Computed values

| Compound | Symmetry | Case | Functional | Remark | Result |
|---|---|---|---|---|---|
| Ca3Cu7Zn2 | No. 12 | neutral missing Cu atom (6-fold site), calculated in a cell of 36 atoms | r2SCAN | - | density of electronic states g(E) within roughly 0.4 eV on either side of the Fermi level 0.443 states/eV per atom |
| ordered CdSi0.25Ge0.75PAs | No. 1 | - | SevenNet-l3i5 (machine-learned potential) | - | shear modulus (VRH average) 21.79 GPa; Young's modulus (Voigt–Reuss–Hill average) 58.19 GPa; highest Γ-point phonon frequency of the simulation cell 416.0 cm^-1; alloy formation enthalpy from the Cc parent compounds CdSiPAs and CdGePAs -1.207 meV per atom; ν_VRH 0.335; isotropic aggregate VP 4.298 km s⁻¹ |
| Ta6W5Al | Immm | (001) surface, 20.5 Å film | HSE06 | - | work function φ 5.1 eV |
| ordered Ta0.5Nb0.5Te4 | No. 89 | - | SCAN | doubtful: the cell and its end members may not have kept one structure | alloy formation enthalpy from the P4/mcc parent compounds TaTe4 and NbTe4 -0.785 meV per atom |